formula & space group & case & method & quadrupole coupling eQVzz/h of ⁶⁹Ga [MHz] & field-gradient asymmetry η & net spin on the atom (in its Voronoi cell) [electrons] & net s spin on the atom (in its PAW sphere) [electrons] & net p spin on the atom (in its PAW sphere) [electrons] \\
\hline
wurtzite GaN & P63mc & Mn on Ga's site next to Zn on Ga's site, charge -1, spin 2, about Cs symmetry, nucleus: Ga with 4 N at 1.95 Å, 3.2 Å from the atom with the most spin, mean of 2 alike & HSE06 & -1.93 & 0.86 & 0.003 & 0.002 & 0.002 \\